ordered Ga0.875Al0.125As in #216, C_Ga, an ordered alloy, on the 4a site with 4 As neighbours at a mean 2.46 Å by r²SCAN -> Bader charge of the C atom (defect charge +1) -0.82 e, Bader charge of the C atom (defect charge 0) -0.76 e, Bader charge of the C atom (defect charge -1) -0.92 e